First-principles data

## beta-trisilicon tetranitride, interstitial phosphorus (Pᵢ), orientation-averaged, net charge +2 e, 1 unpaired e⁻, free-carrier scattering not included
HSE06 (partly with r2SCAN force constants) + T-matrix and Boltzmann transport results
remark: the same calculation in r2SCAN missed its lab check on dopants that give free carriers; the defect's scattering is probably a little low; leaves out scattering by the defect's spin or reorientation; this method makes the pure crystal's conductivity far too high; a defect's relative effect may be much too large
number density of defects degrading the 300 K lattice thermal conductivity by 10%: 7e+18 per cm³
number density of defects degrading the 300 K lattice thermal conductivity by 50%: 1e+20 per cm³

## c-elemental silicon, substitutional silver impurity adjacent to interstitial hydrogen (Ag_Si–Hᵢ), charge 0, spin 1, about C3v symmetry, nucleus: Si with 1 H at 1.49 Å and 3 Si at 2.33 Å, 4.29 Å from the atom with the most spin
DD-PBE0 on HSE06 geometries results
remark: not fully relaxed; the isotropic part lacks core polarization
isotropic part of the ²⁹Si hyperfine tensor: 2.69 MHz
²⁹Si anisotropic hyperfine parameter b (with A∥ = a + 2b): 0.32 MHz

## zinc-blende gallium monophosphide, antimony-on-gallium substitution (SbGa), most stable configuration of each charge state
HSE06 results
remark: not checked against measurements
relaxation volume ΔV_rel of the +1 charge state, Fermi energy at the valence band edge: 15.5 Å^3
relaxation volume (charge state +1, electron reservoir at the CBM): 12.3 Å^3
∂E^f/∂ε_biax, (001) plane, tensile ε > 0, q = +1, E_F = VBM: -97 meV/%
strain sensitivity of the charged-state formation energy at the VBM, q = +1, uniaxial tensile stress along [110], signed per unit tensile strain: -47 meV/%

## clean (101̄0) surface of AlN, surface N atom (bonded to N and 4 Al; 0.9 Å below the adsorbate-free surface's top heavy atom) beside reacted F2 (split into 2 × F (on Al)), coverage 1.08 × 10¹⁴ cm⁻²
r2SCAN ΔSCF on r2SCAN+rVV10 geometries results
remark: its lab check passed, but had no case like this; other products may be lower
N 1s BE (vs. E_vac of the adsorbate-free surface, one-point calibration to experiment): 401.99 eV
N 1s BE shift from the substrate signal: 0.88 eV
N 1s BE shift from the substrate line (initial-state part only): 0.80 eV
final-state contribution to the N 1s core-level shift relative to the substrate peak: 0.08 eV

## amorphous gallium-zinc oxide (2:1 Ga:Zn), O atom (neighbours Ga at 1.85 Å (which has 4 O), Ga at 1.94 Å (5 O), Ga at 1.99 Å (4 O), Ga at 2.25 Å (5 O)), pristine structure from quench run 4, 1 eV line broadening, absolute energy scale set by the measured peak of ZnO
LAK with a full core hole on r2SCAN geometries results
remark: not checked against measurements; a learned potential made the glass
absolute height of the 1st of 3 peaks in the oxygen K-edge absorption spectrum: 1.30 Mb
O K-edge XAS peak cross-section (peak 2 of 3): 0.97 Mb
photoabsorption cross-section σ at the 3rd of 3 O K-edge peaks: 0.90 Mb

## amorphous indium-gallium oxide (1:2 In:Ga), O atom (bonded to 2 In and 1 Ga; 2.75 Å from the defect) at an O vacancy holding one H (charge +1; as H on metal; the missing O was bonded to 1 In and 2 Ga; nearest metals Ga at 1.9 Å, In at 2.3 Å, Ga at 2.5 Å, Ga at 2.8 Å and Ga at 3.5 Å)
r2SCAN results
remark: not checked against measurements; a learned potential made the glass; without the cell's charged background, about 0.2 eV higher per unit of positive charge; with the core hole its sign may differ
initial-state O 1s core-level shift (CLS) from the mean O binding energy in the defect-free film: -0.46 eV
O 1s binding energy shift in the initial-state approximation, relative to the same atom without the defect: 0.22 eV

## cubic zinc monoselenide, silicon-on-zinc substitution (SiZn), defects of charge +2 at 1 × 10²⁰ cm⁻³, no scattering by free electrons or holes
HSE06 (partly with r2SCAN force constants) + T-matrix and Boltzmann transport results
remark: the same calculation in r2SCAN missed its lab check on dopants that give free carriers
κ_L (300 K, defect mass perturbation only): 16.4 W/(m·K)

## (111) BaF₂ surface, reaction BaCl* + F* + HCl(g) → BaCl2* + HF(g) at a top Ba atom (originally bonded to 7 F), A = 1.48 nm² per surface cell
RPBE//r2SCAN+rVV10 results
remark: not checked against measurements
ligand uptake energy (negative = exothermic): -0.04 eV

## electron-induced heterolysis Cr(CO)₅(PF₃) → Cr(CO)₅⁺ + PF₃⁻ in the gas phase
ωB97M-V//ωB97X-D3(BJ) results
remark: not checked against measurements; far from the other functionals; the double hybrid and the other functionals disagree; a ground state's spin is unsure
0 K thermochemical limit for the reaction: 9.47 eV

## rutile SnO₂(110) hydroxylated to 4.7 terminal OH and 4.7 bridging OH per nm², surface Sn atom (bonded to 5 O, and to O of the adsorbate; 1.9 Å below the adsorbate-free surface's top heavy atom) beside the adsorbed product of the step OH* + H2O2 → OOH* + H2O, coverage 0.78 × 10¹⁴ cm⁻²
HSE06 ΔSCF on r2SCAN+rVV10 geometries results
remark: its lab check passed, but had no case like this; its calibration, in a metal, may not carry over; the product may have lower forms
Sn 3d5/2 BE (vs. E_vac of the adsorbate-free surface, one-point calibration to experiment): 492.29 eV

## zirconium(IV) carbide (Fm3̄m, No. 225), boron trapped by the zirconium vacancy, B adjacent to 4 C, with C of the host shifted off the regular lattice sites
r2SCAN results
d_min(B-C): 1.67 angstrom
off-center displacement of B from the vacancy at the nearest ideal Zr site: 0.85 angstrom
shortest B–V_C distance: 2.9 angstrom

## amorphous indium-zinc oxide (1:2 In:Zn), In atom (with a share of the trapped electrons; neighbours O at 2.17, 2.20, 2.26 and 2.29 Å; nearest metal Zn at 2.76 Å; 2.33 Å from the defect) at an O vacancy holding one H (charge -1; as H on metal; the missing O was bonded to 2 In and 2 Zn; nearest metals Zn at 1.9 Å, In at 2.1 Å, In at 2.3 Å, Zn at 2.7 Å and Zn at 3.2 Å)
HSE06 ΔSCF on r2SCAN geometries results
remark: not checked against measurements; a learned potential made the glass; it may ionize in a larger cell; metals trap two of the electrons, and in HSE06 such forms are almost never as stable as charge +1; without the cell's charged background, about 0.2 eV higher per unit of positive charge
In 3d binding energy relative to the average for indium in the defect-free film: -0.68 eV

## the gas-phase dissociative ionization e⁻ + Nb(SiMe3)F4 → NbF4⁺ + SiMe3 + 2 e⁻
B2GP-PLYP-D3(BJ)//ωB97X-D3(BJ) results
remark: not checked against measurements
0 K thermochemical limit for the reaction: 10.27 eV

## a-InGaZnO₄ (low density, 5.53 g/cc), O atom (bonded to 2 In, 1 Ga and 1 Zn; 3.93 Å from the defect) at an O vacancy with one H 2.7 Å away (charge -1; as H on metal; the missing O was bonded to 2 In and 1 Zn; the metals nearest to the vacant site are Zn at 1.7 Å, In at 1.7 Å, In at 2.3 Å, Zn at 3.2 Å and In at 3.3 Å)
r2SCAN results
remark: not checked against measurements; a learned potential made the glass; metals trap two of the electrons, and in HSE06 such forms are almost never as stable as charge +1; without the cell's charged background, about 0.2 eV higher per unit of positive charge; with the core hole its sign may differ
initial-state O 1s core-level shift (CLS) from the mean O binding energy in the defect-free film: 0.66 eV
O 1s binding energy shift in the initial-state approximation, relative to the same atom without the defect: -0.05 eV

## three-N-backed Al dangling-bond trap near Si₃N₄ on polar-face Al₀.₂₅Ga₀.₇₅N, 0.7 Å into the Al0.25Ga0.75N from interface 1, the metal face, (0001), of Al0.25Ga0.75N against Si3N4, total charge 0, reaction: Al• + H2 → Al-H + H
LC-ωPBE results
remark: one path at one site in one model; not checked against measurements
reaction energy referenced to isolated reactants, with the products fully separated: 0.78 eV

## Al diffusion along the (11-23)[1-100] symmetric tilt grain boundary in hcp Ru
PBEsol results
remark: the same calculation in r2SCAN missed its lab check
activation energy Q for diffusion parallel to [11̄00], incl. any defect formation: 2.30 eV
activation energy Q for diffusion parallel to [112̄2̄], incl. any defect formation: 2.90 eV
activation energy difference relative to bulk diffusion, along the easiest direction: -2.74 eV
segregation-corrected activation energy difference, Q_gb + E_seg − Q_bulk (easiest direction): -3.58 eV

## theta-aluminum(III) oxide, nitrogen-on-oxygen substitution adjacent to interstitial hydrogen (N_O–Hᵢ), charge -1, spin 1/2, on the O site with 3 Al at a mean 1.83 Å, about Cs symmetry, nucleus: Al with 4 O at 1.78 to 1.84 Å, 2.18 Å from the atom with the most spin, mean of 2 alike
HSE06 results
remark: this charge is never the stable one
e²qQ/h of ²⁷Al: 3.58 MHz
asymmetry of the EFG tensor: 0.24
net spin within the atom's Voronoi cell: 0.138 electrons
s-projected spin magnetization within the atom's PAW sphere: 0.027 electrons
p-projected spin magnetization within the atom's PAW sphere: 0.040 electrons
integrated d spin density inside the atomic PAW sphere: 0.020 electrons

## ordered In₀.₂₅Al₀.₇₅As (P4̄3m, No. 215), vanadium-on-aluminum substitution, ordered alloy
r2SCAN with HSE06 band edges results
remark: such peaks were too low in GaN; this method missed its lab check on levels
emission peak energy for radiative hole capture in charge state -1: 1.47 eV

## V2AlC (P63/mmc), N migration by the interstitial mechanism, in the fastest direction, within the (001) plane
r2SCAN + harmonic transition-state theory results
remark: not checked against measurements; one saddle of the network is mostly a move of host atoms, with an assumed prefactor; most of the impurity would be trapped at vacancies, so a measured diffusivity would be lower
common logarithm of the diffusion constant in m² s⁻¹ at 100 °C: -33.4
common logarithm of the diffusion constant in m² s⁻¹ at 400 °C: -21.1
common logarithm of the diffusion constant in m² s⁻¹ at 800 °C: -15.5
diffusion activation energy Q (from the slope of the Arrhenius plot at 400 °C): 2.04 eV
log₁₀[D₀/(m² s⁻¹)] at 400 °C: -5.9

## dissociation of adsorbed NiCl₂ into NiCl* and Cl* on Al-terminated Ni₂Al₃(101̄1)
harmonic transition-state theory on rev-vdW-DF2 results
remark: this method missed its lab check on barriers; it probably has a faster way to split
log10 of the forward rate constant in s⁻¹ at 200 °C: 11.2
log10 of the forward rate constant in s⁻¹ at 300 °C: 11.5
log10 of the forward rate constant in s⁻¹ at 400 °C: 11.6
common logarithm of the rate constant of the back reaction in s⁻¹ per site, at 300 °C and unit coverages: 9.3
log₁₀ of the surface reaction probability per collision from the gas phase at 300 °C: 0.0

## bare monoclinic ZrO2(-111), C atom (in C12H29N3Ta; bonded to 2 H, N and C; one of 4 alike) of reacted Ta(NtBu)(NEt2)3 (split into C12H29N3Ta (on O and Zr) and C4H10N (on Zr)), coverage 0.56 per nm²
r2SCAN+rVV10 results
remark: other products may be lower
bonded C–H distance: 1.10 angstrom
bonded C–N distance: 1.47 angstrom
C-C bond distance: 1.52 angstrom
height relative to the topmost heavy atom of the surface before adsorption: 3.0 angstrom

## cobalt monosilicide (P2₁3, No. 198), unsupported (100) film with a thickness of 1.75 nm, made, 32 atomic layers, both surfaces ending in Co/Si, truncated 0.87 Å above the next Co/Si layer, ordered top-side N adsorbate layer, 5.2 × 10¹⁴ atoms/cm²
r2SCAN results
remark: this method missed its lab check on elements' work functions; magnetic here, unlike the bulk, perhaps spuriously
WF (avg. of top and bottom faces): 4.81 eV

## gaseous Y(iPr)Cl2, name: dichloro(isopropyl)yttrium
ωB97M-V without VV10//ωB97X-D3(BJ) results
dipole moment: 4.30 D

## (112̄0) face of 4H-SiC, initially bare, after uptake of 7.5 Br per square nanometre, removal of one surface atom as SiBr(g), A = 1.07 nm² per surface cell
rev-vdW-DF2//r2SCAN+rVV10 results
remark: not checked against measurements; an upper bound
lowest removal energy found among the sites, with any ligands supplied by the surface: 3.06 eV